crystal  space group  case  functional  boron-11 quadrupole coupling constant (QCC) [MHz]  net unpaired spin inside the atomic Voronoi polyhedron [electrons]
h-boron nitride  P63/mmc, #194  O replacing N paired with a vacancy on the B sublattice, at the measured lattice, charge 0, spin 1, about C2v symmetry, nucleus: B with 3 N at 1.40 to 1.45 Å, 1.4 Å from the atom with the most spin, mean of 2 alike  r²SCAN on HSE06 geometries  3.52  0.001